{"formula": "orthorhombic Sr3Y2P4", "sg": "Pnnm", "xc": "DFT-r2SCAN", "density [g/cm³]": 3.62, "energy above competing phases [meV/atom]": 112, "cohesive energy [eV/atom]": 4.44}
{"formula": "cubic CaMo2O4", "sg": "Fd-3m", "xc": "r2SCAN+U", "shear modulus [GPa]": 25, "Young's modulus [GPa]": 72}
{"formula": "ScTi3O6", "sg": "C2", "xc": "r2SCAN+U", "calculated band gap [eV]": 1.11}
{"formula": "(001)-oriented tetragonal LaYCo4B4 surface", "sg": "P4/mmm", "case": "ISPIN = 1", "xc": "DFT-r2SCAN", "surface energy [J/m2]": 1.61}
{"formula": "triclinic PtMoO5", "sg": "P-1", "xc": "r2SCAN+rVV10", "calculated band gap [eV]": 0.06}
{"formula": "orthorhombic CaCu2O3", "sg": "Pmmn", "xc": "r2SCAN+U", "magnetic moment [μB/atom]": 0.00}
{"formula": "(001)-oriented monoclinic K2Se2O7 surface", "sg": "C2/c", "xc": "DFT-r2SCAN", "surface energy [J/m2]": 0.24}
{"formula": "LaMgSi2", "sg": "Cmcm", "xc": "DFT-r2SCAN", "formation energy [eV/atom]": -0.59}